formula	symmetry	theory	electron band mass [mₑ]
CsSbCl6	C2/c	r2SCAN+rVV10	2.50
NbBO4	I41/amd	r²SCAN	4.90
monoclinic CsGaSb2	C2/c	r2SCAN+rVV10	0.43
C6H4O2NCl	P-1	r2SCAN+rVV10	2.40
high-pressure (VO)2P2O7	-	r2SCAN+U	2.90
cubic Bi4Si3O12	I-43d	r²SCAN	2.20
tetragonal Ra3Ti2S7	I4/mmm	r2SCAN+rVV10	0.25
orthorhombic RbK2AlSb2	Ibam	r2SCAN+rVV10	0.21
rhombohedral Sn2TeBr2	R-3m	r2SCAN+rVV10	0.27
rhombohedral Cu4Hf7S16	R3m	r²SCAN	0.41
monoclinic Sc2SnSe4	C2/m	r2SCAN+rVV10	0.42
monoclinic EuScGe2O7	C2	r²SCAN	19.00
trigonal NaAgIrF6	P-31c	r²SCAN	14.00
(NH4)2Mg3(HPO4)4·8H2O	P-1	r2SCAN+rVV10	0.51
spinel CdCr2S4	Fd-3m	r²SCAN	0.34
orthorhombic K2HoWO4(PO4)	Ibca	r²SCAN	4.50
B3S3Br3	P21/c	r2SCAN+rVV10	3.30
LiCrV(P2O7)2	P1	r2SCAN+U	4.90
NpS2Cl2	C2/m	r2SCAN+rVV10	10.00
monoclinic Li4AlRuO6	C2	r²SCAN	6.50
orthorhombic Ba2PrInSe5	Cmc21	r2SCAN+rVV10	0.26
orthorhombic ZnSnN2	Pna21	r²SCAN	0.08
tetragonal Ba2CuWO6	I4/mmm	r²SCAN	3.40
rhombohedral Rb2ZnSnBr6	R-3	r2SCAN+rVV10	0.31